Computed values

r2SCAN meta-GGA predicts that LaRu12B6 in R-3m (remark: without LO-TO splitting) has a highest zone-center phonon of 608 cm-1.
B1WC gives Rb4ZnCdGeSn in Cm (Cm order with 100% unlike pairs) a computed band gap of 1.01 eV.
GW (G0W0 from r2SCAN) predicts that trigonal GaAlAs2 in P3m1, No. 156 has a computed band gap of 1.81 eV.
DFT-LDA predicts that orthorhombic Ti2Fe7 in Fmmm, No. 69 has a density of states within about 0.2 eV of the Fermi level of 1.212 states/eV per atom, a spin polarisation near the Fermi level of -1.67 % and a largest spin moment on one atom of 1.720 μB.